Calculated properties

amorphous Al2O3 on amorphous InGa3Zn2O8, Hf on Ga's site with added H (charge +2; 2.5 Å into the amorphous InGa3Zn2O8 from the interface; nearest its centre are O at 1.9 Å, H at 1.9 Å and Hf at 1.9 Å) in a stack
functional: PBEsol on HSE06 geometries
remark: atoms' shifts narrowly missed their lab check; one small model of the interface; includes a wider rearrangement of the stack
initial-state In 3d XPS shift produced by the defect at a single atomic site 3.1 Å from its center: 0.62 eV
initial-state O 1s XPS shift produced by the defect at a single atomic site 3.5 Å from its center: 0.49 eV
initial-state O 1s XPS shift produced by the defect at a single atomic site 3.6 Å from its center: -0.11 eV
initial-state Ga 2p XPS shift produced by the defect at a single atomic site 3.6 Å from its center: 0.54 eV
initial-state Zn 2p XPS shift produced by the defect at a single atomic site 3.9 Å from its center: 0.32 eV
defect-induced ΔEB(O 1s) (initial state, one atom 4.0 Å from the defect center, lower of 2 distinct values there): -0.06 eV

amorphous Al2O3 on amorphous In3GaZn2O8, O vacancy with added 2 H (charge +3; spin moment 1 μB; 1.9 Å into the amorphous In3GaZn2O8 from the interface; nearest its centre are O at 1.1 Å, H at 1.2 Å and H at 1.3 Å) in a stack
functional: PBEsol on HSE06 geometries
remark: atoms' shifts narrowly missed their lab check; one small model of the interface; includes a wider rearrangement of the stack; the passivant doesn't stay bonded at the defect
initial-state In 3d XPS shift produced by the defect at a single atomic site 2.8 Å from its center: 1.20 eV
initial-state In 3d XPS shift produced by the defect at a single atomic site 3.2 Å from its center: 0.59 eV
initial-state In 3d XPS shift produced by the defect at a single atomic site 3.4 Å from its center: 0.70 eV
initial-state O 1s XPS shift produced by the defect at a single atomic site 3.4 Å from its center: 0.83 eV
initial-state O 1s XPS shift produced by the defect at a single atomic site 3.5 Å from its center: 0.46 eV
initial-state Al 2p XPS shift produced by the defect at a single atomic site 3.5 Å from its center: 0.49 eV